Q: What does DFT-LDA give for cubic BaTiO3 (Pm-3m) (+1.6% biaxial strain in the (001) plane)?
A: The calculated direct gap E$_g$,dir is 1.731 eV.
As measured, unstrained BaTiO3 (Pm-3m) has a band gap of 3.41 eV (thermal gap from high-temperature equilibrium conductivity (above 600 C), conductivity minimum vs PO2).

Task: estimate the GW (G₀W₀@PBE) result for Ca$_3$SiSe (P3m1).
Answer: calculated direct gap E$_g$,dir 1.661 eV

Task: estimate the DFT (PBE) result for MnFeCoPd (Amm2) (+3% biaxial strain in the (001) plane, other dimensions held).
Answer: avg. NN distance r$_{NN}$ 2.559 Å, shortest Mn–X distance (X in the first shell) 2.581 Å and d$_{max}$ from Mn to its first coordination shell 3.238 Å

Task: estimate the DFT (r2SCAN) result for RuNb$_3$O$_8$ (Immm).
Answer: ΔH$_f$ -2.52 eV per atom

Task: estimate the DFT (PBEsol) result for rock-salt calcium monoselenide.
Answer: V/N 25.4 Å3/atom

Q: What does DFT (PBEsol) give for wurtzite magnesium telluride?
A: The Hill-averaged shear modulus G$_H$ is 11.10 GPa, the Young's modulus (Voigt–Reuss–Hill average) is 30.25 GPa, the second-order elastic constant C$_{11}$ is 52.49 GPa, the second-order elastic constant C$_{12}$ is 30.89 GPa and the second-order elastic constant C$_{13}$ is 26.47 GPa.

Q: What does SevenNet-0+D3(BJ) (machine-learned potential) give for As$_5$P$_3$O$_{12}$ (P1) (remark: doubtful: it relaxed to a cell whose proportions differ from the given one's by over 8%)?
A: The V/N is 14.8 Å3/atom.

Q: What does MACE-MPA-0 (machine-learned potential) give for NiC$_3$P$_4$ (I$\bar{4}$2m)?
A: The lowest Γ-point phonon frequency excluding acoustic modes (imaginary reported as negative) is 138.2 1/cm.